| Compound | Symmetry | Method | Result |
|---|---|---|---|
| GeYZr | P4/nmm, #129 | r²SCAN | mean Bader charge (Y) 1.59 e; mean Bader charge (Zr) 0.56 e; mean Bader charge (Ge) -2.15 e |
| Cu₂LaNaP₂ | P-3m1, #164 | r²SCAN | electrons per atom (filled shells, La 5d) 2.1; electrons per atom (filled shells, La 4f) 0.2; band centre from the Fermi level (filled shells, La 4f) -2.17 eV; electrons per atom (filled shells, Cu 3d) 9.7; band centre from the Fermi level (filled shells, Cu 3d) -3.21 eV; electrons per atom (filled shells, P 3p) 4.2 |
| Nb2RhAu | P4/mmm | r²SCAN | interband ε2 (0.5 eV) 85; interband ε2 (0.75 eV) 53; interband ε2 (1 eV) 52; interband ε2 (1.25 eV) 39; interband ε2 (1.5 eV) 34; interband ε2 (2 eV) 27 |
| C₃I₂O₃Os | C2/m, #12 | r²SCAN+rVV10 | energy above hull 39 meV/atom; cohesive energy 5.45 eV/atom; density 4.55 g/cm³; formation energy with spin-orbit coupling -0.644 eV/atom |
| ThCr2Si2 | I4/mmm | r²SCAN | sizes of spin moments (with spin-orbit coupling, Cr) 3.01 μB |
| Cl₂H₂MgNiO₂ | P3m1, #156 | r²SCAN+U+rVV10 | magnetisation 0.24 T |
| CoIrTaZn | F-43m, #216 | r²SCAN | net magnetic moment 0.00 μB per atom |
| AsLa₈S₄Se₃ | R-3m, #166 | r²SCAN+rVV10 | plasma frequency 3.37 eV; rms Fermi velocity 5.00 ×10⁵ m/s; resistivity times mean free path 23.0 ×10⁻¹⁶ Ω m²; lowest plasma frequency 2.95 eV; highest plasma frequency 3.56 eV; resistivity times mean free path along best axis 20.9 ×10⁻¹⁶ Ω m² |
| As₃PSe₄Y₈ | R-3m, #166 | r²SCAN | wavelength (dip in reflectance) 670 nm; reflectance (dip in reflectance) 6 % |
| C14H26NiO6 | P-1 | r²SCAN+rVV10 | field gradient Vzz (Ni) 5.69 ×10²¹ V/m²; field gradient's asymmetry (Ni) 0.34; quadrupole coupling size (Ni) 22.3 MHz; highest NQR line (Ni) 11.3 MHz |
| AmCsPS₄ | P2₁/m, #11 | r²SCAN+rVV10 shifted to the HSE06 gap | calculated onset above band gap 0.21 eV; onset of direct absorption at 10 per μm 2.23 eV; direct absorption at 589 nm 5.1 per μm; efficiency of an ideal solar cell 0.5 μm thick by direct absorption 24.9 % |
| MgPtTiZn | F-43m, #216 | r²SCAN | bulk over shear modulus 2.64; longitudinal sound speed 4.75 km/s; transverse sound speed 2.38 km/s; mean sound speed 2.67 km/s; Debye temperature 319 K; minimum lattice thermal conductivity 0.85 W/(m K) |
| Ca5As4P4 | C2/m | r²SCAN | r2SCAN gap without the coupling 1.27 eV |
| Pb7Cl2F12 | P-6 | r²SCAN | hole mass (in the ab plane) 13 m_e; hole mass (along c) 2.4 m_e |
| Au₄GaMg₂ | C2/m, #12 | r²SCAN | mean Bader basin volume (Mg) 5.9 Å³; mean Bader basin volume (Au) 26.5 Å³; mean Bader basin volume (Ga) 12.9 Å³ |
| (C₆H₈N₂)(C₆Br₂F₄) | P-1, #2 | r²SCAN+rVV10 | mean electron effective mass 3.00 electron masses |